Simulation summary

- InAl3O6 in C2/m, #12: DFT-r2SCAN mean distance between the Al site and its first-shell neighbors 1.872 Å
- Al3BNAs3 in Cm: DFT-r2SCAN (remark: doubtful: the result may have an error that comes from the set-up or the analysis) mean distance between the Al site and its first-shell neighbors 2.245 Å
- Al4NP2As in P3m1, at 7.5 GPa: DFT-r2SCAN (remark: doubtful: the result may have an error that comes from the set-up or the analysis) mean distance between the Al site and its first-shell neighbors 2.221 Å
- InAl3PBi3 in Pmm2: DFT-r2SCAN (remark: doubtful: the result may have an error that comes from the set-up or the analysis) mean distance between the Al site and its first-shell neighbors 2.552 Å